First-principles data

4H-SiC, C-on-Si antisite next to a vacancy on the Si sublattice, 4H polytype, charge -1, spin 3/2, on the hexagonal site of Si and the quasi-cubic site of Si, about Cs symmetry, nucleus: C with 1 C at 1.69 Å and 3 Si at 1.93 to 1.94 Å, 2.73 Å from the atom with the most spin by DD-PBE0 on HSE06 geometries => ¹³C isotropic hyperfine parameter a_iso 12.4 MHz, ¹³C anisotropic hyperfine parameter b (A∥ = a + 2b) -0.83 MHz, spin-up minus spin-down electron count in the atom's Voronoi cell 0.068 electrons
cubic diamond (C), substitutional Cu impurity, charge -2, spin 1/2, about Cs symmetry, nucleus: C with 4 C at 1.53 to 1.55 Å, 3.87 Å from the atom with the most spin, mean of 2 alike by r²SCAN on HSE06 geometries (remark: in a test radical the isotropic part was over 25% off the all-electron value) => ¹³C isotropic hyperfine parameter a_iso 17.8 MHz, ¹³C anisotropic hyperfine parameter b (A∥ = a + 2b) 1.73 MHz
alpha-quartz SiO2, B substitutional on Si next to a C substitutional on Si, charge 0, spin 1/2, about C1 symmetry, nucleus: C with 3 O at 1.20 to 1.34 Å, part of the defect, 2.6 Å from the atom with the most spin by r²SCAN on HSE06 geometries (remark: in a test radical the isotropic part was over 25% off the all-electron value) => ¹³C isotropic hyperfine parameter a_iso -0.26 MHz, ¹³C anisotropic hyperfine parameter b (A∥ = a + 2b) 0.98 MHz